| Compound | System | Theory | Remark | Result |
|---|---|---|---|---|
| gaseous C6F4 (SMILES Fc1c#cc(F)c(F)c1F) | - | ωB97M-V//ωB97X-D3(BJ) | not checked against measurements | ionization energy (adiabatic) 9.75 eV |
| gaseous Ni(OMe)2 | name: dimethoxonickel | PBE0-D3(BJ)//ωB97X-D3(BJ) | not checked against measurements; a ground state's spin is unsure | ionization energy (adiabatic) 8.89 eV |
| gaseous TaI4 | name: tantalum tetraiodide | ωB97M-V//ωB97X-D3(BJ) | not checked against measurements | ionization energy (adiabatic) 6.88 eV; electron affinity (adiabatic) 2.62 eV |
| gaseous SnH(NH3) | name: amminehydridotin | ωB97M-V//ωB97X-D3(BJ) | not checked against measurements | ionization energy (adiabatic) 6.08 eV |
| gaseous W(CO)3(CNMe) | name: tricarbonyl(methyl isocyanide)tungsten | ωB97M-V//ωB97X-D3(BJ) | not checked against measurements | ionization energy (adiabatic) 6.91 eV |
| gaseous FeOF | name: fluorooxoiron | CCSD(T)//ωB97X-D3(BJ) | not checked against measurements; a ground state's spin is unsure; spin-contaminated | ionization energy (adiabatic) 10.77 eV |
| gaseous SiOCl | name: chlorooxosilicon | r2SCAN-D4//ωB97X-D3(BJ) | - | ionization energy (adiabatic) 9.43 eV |
| gaseous IrO2Cl2 | name: dichlorodioxoiridium | PBE0-D3(BJ)//ωB97X-D3(BJ) | not checked against measurements | ionization energy (adiabatic) 9.94 eV; vertical EA 2.95 eV; electron affinity (adiabatic) 4.08 eV |
| gaseous BOCl2 | name: dichlorooxoboron | r2SCAN-D4//ωB97X-D3(BJ) | not checked against measurements | AIE (cation rearranges) 10.88 eV; vertical EA 3.33 eV; electron affinity (adiabatic) 3.91 eV; vertical electron detachment energy of the anion 4.41 eV |
| gaseous H2NS | name: aminosulfanyl radical | ωB97M-V//ωB97X-D3(BJ) | not checked against measurements | ionization energy (adiabatic) 8.66 eV |
| gaseous SbH2(OiPr) | name: dihydrido(isopropoxo)antimony | r2SCAN-D4//ωB97X-D3(BJ) | not checked against measurements; the ion is at best metastable | ionization energy (adiabatic) 8.54 eV |
| gaseous ReBr5 | name: rhenium pentabromide | B2GP-PLYP-D3(BJ)//ωB97X-D3(BJ) | not checked against measurements | ionization energy (adiabatic) 8.59 eV; vertical EA 3.11 eV; electron affinity (adiabatic) 3.64 eV; vertical electron detachment energy of the anion 4.01 eV |